In<sub>4</sub>P<sub>2</sub>AsSb [I-42m, tetragonal]
functional: r2SCAN meta-GGA
energy relative to the Pmm2 order: -0.766 meV/atom